{"formula": "AgAsCu2S4", "sg": "I-4", "xc": "HSE06", "computed minimum direct band gap [eV]": 0.88}
{"formula": "Ba2Ca2OSb2", "sg": "I4/mmm", "xc": "r²SCAN", "bulk modulus [GPa]": 43}
{"formula": "HfIrO6Pt", "sg": "P2_1/c", "xc": "r2SCAN+rVV10", "theoretical density [g/cm³]": 11.23, "energy above the convex hull of competing phases [meV/atom]": 42, "E_coh per atom [eV/atom]": 5.97, "electronic density of states at the Fermi level N(E_F) [per eV per atom]": 0.21}
{"formula": "InScSe3", "sg": "R-3m", "xc": "r2SCAN+rVV10", "theoretical density [g/cm³]": 4.88, "E_coh per atom [eV/atom]": 4.27, "electronic density of states at the Fermi level N(E_F) [per eV per atom]": 0.058}
{"formula": "Cs2HgO6Te2(11-2)", "sg": "C2/m", "xc": "r²SCAN", "surface energy [J m⁻²]": 0.2}
{"formula": "Cu3Fe8MgO16", "sg": "P-4m2", "xc": "r2SCAN+U", "elastic shear modulus [GPa]": 69, "Young's modulus of elasticity [GPa]": 182}
{"formula": "O4TiV2", "sg": "Fd-3m", "xc": "r²SCAN", "elastic shear modulus [GPa]": 64, "Young's modulus of elasticity [GPa]": 171}
{"formula": "Ga2Sn2O5", "sg": "Cmmm", "xc": "r2SCAN+rVV10", "ΔH_f [eV/atom]": -1.6}